Simulation summary

Q: What does r²SCAN+rVV10 give for CdH2SCl2 (No. 36)?
A: The main component Vzz of the EFG tensor at S is -13.8 ×10²¹ V/m², the quadrupole asymmetry parameter for sulfur is 0.89, the S quadrupolar coupling constant CQ (absolute value) is 23.1 MHz, the highest-frequency S NQR line is 13.0 MHz, the main component Vzz of the EFG tensor at Cl is -8.12 ×10²¹ V/m² and the quadrupole asymmetry parameter for chlorine is 0.30.

Task: estimate the DFT-r2SCAN result for LaIrF7 (P21/c).
Answer: main component Vzz of the EFG tensor at La -10.2 ×10²¹ V/m², quadrupole asymmetry parameter for lanthanum 0.59, La quadrupolar coupling constant CQ (absolute value) 50.8 MHz and highest-frequency La NQR line 10.5 MHz

Task: estimate the r²SCAN+rVV10 result for CsCrGeTe3 (No. 11).
Answer: main component Vzz of the EFG tensor at Cs -7.07 ×10²¹ V/m², quadrupole asymmetry parameter for cesium 0.75, Cs quadrupolar coupling constant CQ (absolute value) 0.586 MHz, highest-frequency Cs NQR line 0.118 MHz, main component Vzz of the EFG tensor at Cr 0.66 ×10²¹ V/m² and quadrupole asymmetry parameter for chromium 0.71

Task: estimate the DFT-r2SCAN result for YOsPO (No. 129).
Answer: main component Vzz of the EFG tensor at Y 5.94 ×10²¹ V/m², quadrupole asymmetry parameter for yttrium 0.00, main component Vzz of the EFG tensor at P -3.89 ×10²¹ V/m², quadrupole asymmetry parameter for phosphorus 0.00, main component Vzz of the EFG tensor at O 0.21 ×10²¹ V/m² and quadrupole asymmetry parameter for oxygen 0.00

Q: What does DFT-r2SCAN give for TlCrAsO6 (No. 5)?
A: The main component Vzz of the EFG tensor at As is 5.61 ×10²¹ V/m², the quadrupole asymmetry parameter for arsenic is 0.12, the As quadrupolar coupling constant CQ (absolute value) is 42.2 MHz and the highest-frequency As NQR line is 21.1 MHz.

Task: estimate the DFT-r2SCAN result for Y2InSi2 (No. 127).
Answer: main component Vzz of the EFG tensor at Y 5.28 ×10²¹ V/m², quadrupole asymmetry parameter for yttrium 0.56, main component Vzz of the EFG tensor at In -7.61 ×10²¹ V/m², quadrupole asymmetry parameter for indium 0.00, In quadrupolar coupling constant CQ (absolute value) 142 MHz and highest-frequency In NQR line 23.7 MHz

Task: estimate the DFT-r2SCAN result for LaAg2InF8 (No. 10).
Answer: main component Vzz of the EFG tensor at In 8.21 ×10²¹ V/m², quadrupole asymmetry parameter for indium 0.07, In quadrupolar coupling constant CQ (absolute value) 153 MHz and highest-frequency In NQR line 25.5 MHz

Task: estimate the r²SCAN+rVV10 result for C12H24Br2CaN6O7 (No. 5).
Answer: main component Vzz of the EFG tensor at Ca -1.49 ×10²¹ V/m², quadrupole asymmetry parameter for calcium 0.11, Ca quadrupolar coupling constant CQ (absolute value) 1.47 MHz, highest-frequency Ca NQR line 0.315 MHz, main component Vzz of the EFG tensor at Br 4.98 ×10²¹ V/m² and quadrupole asymmetry parameter for bromine 0.84

Task: estimate the DFT-r2SCAN result for RbCdGaF6 (No. 74).
Answer: main component Vzz of the EFG tensor at Rb -1.37 ×10²¹ V/m², quadrupole asymmetry parameter for rubidium 0.18, Rb quadrupolar coupling constant CQ (absolute value) 4.41 MHz, highest-frequency Rb NQR line 2.22 MHz, main component Vzz of the EFG tensor at Cd 11.9 ×10²¹ V/m² and quadrupole asymmetry parameter for cadmium 0.84

Q: What does r²SCAN+rVV10 give for AuScSnSe3 (No. 62)?
A: The main component Vzz of the EFG tensor at Sc is -2.87 ×10²¹ V/m², the quadrupole asymmetry parameter for scandium is 0.54, the Sc quadrupolar coupling constant CQ (absolute value) is 15.3 MHz, the highest-frequency Sc NQR line is 3.17 MHz, the main component Vzz of the EFG tensor at Sn is 14.3 ×10²¹ V/m² and the quadrupole asymmetry parameter for tin is 0.75.

Task: estimate the r²SCAN+rVV10 result for Rb2PaSnTe4 (P2/m).
Answer: main component Vzz of the EFG tensor at Sn 2.95 ×10²¹ V/m² and quadrupole asymmetry parameter for tin 0.07

Task: estimate the DFT-r2SCAN result for Hf2ZrInN (No. 123).
Answer: main component Vzz of the EFG tensor at N 2.57 ×10²¹ V/m², quadrupole asymmetry parameter for nitrogen 0.00, N quadrupolar coupling constant CQ (absolute value) 1.27 MHz and highest-frequency N NQR line 0.952 MHz

Task: estimate the r²SCAN+U result for tavorite vanadium fluorophosphate.
Answer: main component Vzz of the EFG tensor at V -5.52 ×10²¹ V/m², quadrupole asymmetry parameter for vanadium 0.37, V quadrupolar coupling constant CQ (absolute value) 6.94 MHz, highest-frequency V NQR line 1.47 MHz, main component Vzz of the EFG tensor at P -0.85 ×10²¹ V/m² and quadrupole asymmetry parameter for phosphorus 0.74

Task: estimate the DFT-r2SCAN result for Ni2Rh4GaAl (P4/mmm).
Answer: main component Vzz of the EFG tensor at Rh -0.46 ×10²¹ V/m², quadrupole asymmetry parameter for rhodium 0.88, main component Vzz of the EFG tensor at Ga 0.15 ×10²¹ V/m², quadrupole asymmetry parameter for gallium 0.00, Ga quadrupolar coupling constant CQ (absolute value) 0.630 MHz and highest-frequency Ga NQR line 0.315 MHz

Q: What does DFT-r2SCAN give for YbRu3B2 (No. 191)?
A: The main component Vzz of the EFG tensor at Ru is 6.79 ×10²¹ V/m², the quadrupole asymmetry parameter for ruthenium is 0.93, the Ru quadrupolar coupling constant CQ (absolute value) is 75.6 MHz, the highest-frequency Ru NQR line is 20.2 MHz, the main component Vzz of the EFG tensor at B is -0.16 ×10²¹ V/m² and the quadrupole asymmetry parameter for boron is 0.00.

Q: What does DFT-r2SCAN give for Ca2Rh5GaP2 (No. 127)?
A: The main component Vzz of the EFG tensor at Ca is -2.07 ×10²¹ V/m², the quadrupole asymmetry parameter for calcium is 0.78, the Ca quadrupolar coupling constant CQ (absolute value) is 2.04 MHz, the highest-frequency Ca NQR line is 0.408 MHz, the main component Vzz of the EFG tensor at Ga is 2.53 ×10²¹ V/m² and the quadrupole asymmetry parameter for gallium is 0.00.